DFT results

[SevenNet-l3i5 (machine-learned potential)] Fe2SnPb3 (space group No. 42): formation energy from the elements = 0.27 eV per atom